Computed values

gallium aluminum phosphide (Ga$_{5}$AlP$_{6}$) (P-4m2, No. 115), Si on the Ga site (SiGa) (site 3 of 3), 1/20 substitution / DFT-PBEsol (remark: doubtful) / total magnetic moment per cell: 0.396 μB / largest atomic spin magnetic moment: 0.040 μB
Pu-Al compound PuAl$_{2}$ (Fd-3m, No. 227), neutral vacancy on the Pu sublattice (VPu), periodic cell with 24 atoms / AM05 / total magnetic moment per cell: 5.979 μB / largest atomic spin magnetic moment: 5.035 μB
MoI$_{3}$ (molybdenum(III) iodide) (Pmmn, No. 59), neutral Mo self-interstitial ($\mathrm{Mo_{i}}$), periodic cell with 32 atoms / DFT (LDA) / total magnetic moment per cell: 0.000 μB / largest atomic spin magnetic moment: 2.332 μB
InAl4P4Sb (R3m), neutral P vacancy (site 4 of 4), 40-atom cell / r²SCANh (remark: doubtful) / total magnetic moment per cell: 0.500 μB / largest atomic spin magnetic moment: 0.063 μB
barium titanium sulfide (BaTiS$_{4}$) (C2/c, No. 15), Nb on the Ti site (NbTi), 1/8 substitution / DFT-r2SCAN / total magnetic moment per cell: 1 μB / largest atomic spin magnetic moment: 0.474 μB
In6N2P3As (P3m1), S substituting for N (site 2 of 2), 1 in 8 / DFT-HSE06 (remark: doubtful) / total magnetic moment per cell: 0.000 μB / largest atomic spin magnetic moment: 0.000 μB
Mn-Fe compound MnFe$_{3}$ (P6$_{3}$/mmc, No. 194), Ru on the Fe site (RuFe), 1/18 substitution / DFT-r2SCAN / total magnetic moment per cell: 72.13 μB / largest atomic spin magnetic moment: 3.780 μB
chromium titanium oxide (Cr$_{2}$TiO$_{4}$) (C2/c, No. 15), neutral vacancy on the O sublattice (VO), periodic cell with 28 atoms / DFT-PBEsol / total magnetic moment per cell: 0.000 μB / largest atomic spin magnetic moment: 2.884 μB
chalcopyrite silver indium disulfide, Ti on the In site (TiIn), 1/10 substitution / MS2 / total magnetic moment per cell: 1 μB / largest atomic spin magnetic moment: 0.874 μB
ZrS$_{3}$ (zirconium trisulphide) (P2$_{1}$/m, No. 11), Cu on the S site (CuS) (site 1 of 3), 1/24 substitution / optB88-vdW (remark: doubtful) / total magnetic moment per cell: 0.111 μB / largest atomic spin magnetic moment: 0.009 μB
Ti-Co-Pd compound Ti$_{3}$CoPd$_{2}$ (P4/mmm, No. 123), neutral Ti on the Pd site (TiPd), periodic cell with 24 atoms / DFT-PBEsol (remark: doubtful) / total magnetic moment per cell: 0.000 μB
calcium ruthenium oxide (CaRuO$_{4}$) (I4$_{1}$/amd, No. 141), neutral Ca self-interstitial ($\mathrm{Ca_{i}}$), periodic cell with 48 atoms / r²SCAN+rVV10 / total magnetic moment per cell: 0.000 μB / largest atomic spin magnetic moment: 0.883 μB
Gd$_{2}$GeO$_{5}$ (P2$_{1}$/c, No. 14), Rh on the Ge site (RhGe), 1/4 substitution / DFT-r2SCAN / total magnetic moment per cell: 57 μB / largest atomic spin magnetic moment: 6.928 μB
InGa6P7 (R3m), neutral Ga vacancy (site 5 of 6), 42-atom cell / DFT-PBEsol / total magnetic moment per cell: 0.984 μB / largest atomic spin magnetic moment: 0.155 μB
barium thallium niobium oxide (Ba$_{2}$TlNbO$_{6}$) (C2/m, No. 12), P on the O site (PO) (4-fold site), 1/24 substitution / DFT (LDA) / total magnetic moment per cell: 1 μB / largest atomic spin magnetic moment: 0.682 μB
strontium bismuth oxide (Sr$_{4}$Bi$_{2}$O) (P2$_{1}$/m, No. 11), H on the O site (HO), 1/4 substitution / rVV10 / total magnetic moment per cell: 0.924 μB / largest atomic spin magnetic moment: 0.019 μB
rubidium bismuth fluoride (Rb$_{3}$BiF$_{6}$) (R3, No. 146), neutral vacancy on the Rb sublattice (VRb) (site 3 of 3), periodic cell with 30 atoms / r²SCAN+rVV10 / total magnetic moment per cell: 1 μB / largest atomic spin magnetic moment: 0.182 μB
potassium technetium chloride (KTcCl$_{3}$) (Cc, No. 9), neutral Cl self-interstitial ($\mathrm{Cl_{i}}$), periodic cell with 40 atoms / DFT-PBEsol / total magnetic moment per cell: 1 μB / largest atomic spin magnetic moment: 0.232 μB
indium orthovanadate-V, Ge on the In site ($\mathrm{Ge_{In}}$), 1/4 substitution / DFT (LDA) / total magnetic moment per cell: 1 μB / largest atomic spin magnetic moment: 0.982 μB
AgNCO (Cmcm, No. 63), Fe on the Ag site (FeAg), 1/8 substitution / r²SCAN+rVV10 / total magnetic moment per cell: 3 μB / largest atomic spin magnetic moment: 2.855 μB
Cs4Cl3Br (Pm-3m), Se substituting for Br, 1 in 4 / DFT-PBEsol / total magnetic moment per cell: 1 μB / largest atomic spin magnetic moment: 0.796 μB
Ni-Zn compound Ni$_{7}$Zn (Fm-3m, No. 225), Pt on the Ni site (PtNi) (next to 12 Ni), 1/28 substitution / optB86b-vdW (remark: doubtful) / total magnetic moment per cell: 12.69 μB
potassium gold selenide (K$_{3}$AuSe$_{2}$) (R-3c, No. 167), neutral vacancy on the K sublattice (VK), periodic cell with 24 atoms / r²SCAN0 / total magnetic moment per cell: 1 μB
calcium lanthanum zirconium oxide (CaLa$_{2}$ZrO$_{6}$) (P2$_{1}$/c, No. 14), F on the O site (FO) (site 3 of 3), 1/24 substitution / DFT-PBEsol / total magnetic moment per cell: 1 μB / largest atomic spin magnetic moment: 0.215 μB
half-Heusler TiPtGe (F-43m), Co substituting for Ti, 1 in 8 / DFT-r2SCAN / total magnetic moment per cell: 4.999 μB / largest atomic spin magnetic moment: 2.504 μB
perovskite YGaO$_{3}$, Sr on the Y site (SrY), 1/8 substitution / DFT-r2SCAN / total magnetic moment per cell: 1 μB / largest atomic spin magnetic moment: 0.183 μB
BaOsTeO6 (P312), neutral O vacancy, 27-atom cell / MVS / total magnetic moment per cell: 4 μB / largest atomic spin magnetic moment: 1.864 μB
In2Si2O7 (C2/m), Cu substituting for Si, 1 in 6 / DFT-r2SCAN / total magnetic moment per cell: 3 μB / largest atomic spin magnetic moment: 1.134 μB
CuAlTe$_{2}$ (copper aluminium ditelluride) (I-42d, No. 122), Cr on the Al site (CrAl), 1/8 substitution / DFT-PBEsol / total magnetic moment per cell: 3 μB / largest atomic spin magnetic moment: 3.040 μB
CrVMoO7 (P-1), Sn substituting for Cr, 1 in 4 / DFT-PBEsol / total magnetic moment per cell: 8 μB / largest atomic spin magnetic moment: 2.195 μB
ZnGeO3 (Pnma), P substituting for Zn, 25% P / MS0 / total magnetic moment per cell: 1 μB / largest atomic spin magnetic moment: 0.307 μB
θ-aluminum(III) oxide, H on the O site (HO) (site 1 of 3), H doping level: 8.33% / DFT-r2SCAN / total magnetic moment per cell: 1 μB / largest atomic spin magnetic moment: 0.096 μB